{"compound": "carbon", "space_group": "Fd-3m, cubic", "system": "Au_C, charge +1, spin 1, about C3v symmetry, nucleus: C with 4 C at 1.49 to 1.57 Å, 2.6 Å from the atom with the most spin, mean of 6 alike", "method": "HSE", "principal ¹³C hyperfine coupling constant of smallest magnitude [MHz]": -4.22, "middle principal component of the carbon-13 HFC tensor (ordered by magnitude) [MHz]": -5.97, "principal ¹³C hyperfine coupling constant of largest magnitude [MHz]": -7.28, "core contribution to A_iso(¹³C) [MHz]": 0.38}